{"formula": "pseudomorphic Al0.25Ga0.75N on GaN(0001)", "case": "N atom (bonded to 4 Ga at 1.91 to 1.97 Å; 2.4 Å from the defect's centre; 6.1 Å into the GaN from the interface at the N face (000-1) of GaN) at interstitial H (charge -1; 5.5 Å into the GaN from the interface at the Ga face (0001) of GaN) in a stack", "xc": "r2SCAN ΔSCF on HSE06 geometries", "remark": "atoms' shifts narrowly missed their lab check; one small model of the interface; the alloy is an ordered stand-in", "N 1s binding energy shift with respect to the same atom without the defect [eV]": -0.79}
{"formula": "cubic intermetallic Al2La", "sg": "Fd-3m, No. 227", "case": "C_i", "xc": "r2SCAN + defect scattering theory", "remark": "not checked against measurements", "specific residual resistivity (dilute limit) [μΩ cm per at.%]": 34.5}
{"formula": "gaseous SnCl(NH2)3⁻", "case": "doublet, anion of: triamidochlorotin", "xc": "ωB97X-D3(BJ)", "r(Sn-Cl) [Å]": 2.645, "length of the shortest bond between central Sn and ligand N [Å]": 2.069, "max. central atom-ligand distance d(Sn-N) [Å]": 2.140, "narrowest Cl–Sn–N angle [deg]": 91, "maximum Cl–Sn–N valence angle [deg]": 171, "smallest N–Sn–N bond angle [deg]": 93}
{"formula": "wurtzite GaN", "sg": "P63mc", "case": "interstitial Ir, net spin 1 μB at charge 0 and 0 μB at charge -1", "xc": "r2SCAN", "remark": "such energies were too low in their lab check", "vertical defect-to-conduction-band transition energy, initial charge -1 [eV]": 0.89, "vertical emission energy for radiative hole capture at charge state -1 [eV]": 1.48}